Calculated properties

(010) Cs<sub>2</sub>AgVS<sub>4</sub> surface (space group No. 70), 7.0 Å film | HISS | calculated band-gap energy 2.7 eV
(001) LaSbO<sub>4</sub> surface (space group No. 88), 11.6 Å film | OFR2 | calculated band-gap energy 3.0 eV
(100) YRhAu<sub>2</sub> surface (space group No. 139), 4.0 Å film | HSE06 | calculated band-gap energy 0.0 eV
Cr4Ru (space group I4/m) | HSE12s | calculated band-gap energy 0.0 eV
CrMnSb<sub>2</sub>O<sub>8</sub> (space group No. 65) | HSE06 (remark: not the ground state) | calculated band-gap energy 2.1 eV
orthorhombic CaPtH₄ (space group Immm), (001) facet, film thickness 10.2 Å | TM | calculated band-gap energy 1.6 eV
Cs2MoOF5, (100) film, about 10 Å thick ({110} on the underlying cubic axes) | HSE12 | calculated band-gap energy 3.7 eV
L21 TiMn<sub>2</sub>Al | LDA | calculated band-gap energy 0.0 eV
TlTaSe3 (space group Pnma), (010) surface, 5.4 Å film | PBEsol | calculated band-gap energy 0.8 eV
MoRh2Ni (space group Amm2) | HSE06 | calculated band-gap energy 0.0 eV
(001) Sc<sub>3</sub>Zn<sub>4</sub>Al<sub>2</sub> surface (space group No. 12), 7.3 Å film | HSE06 | calculated band-gap energy 0.0 eV
Ti4Cu5Ag (space group Cmmm) | HISS | calculated band-gap energy 0.0 eV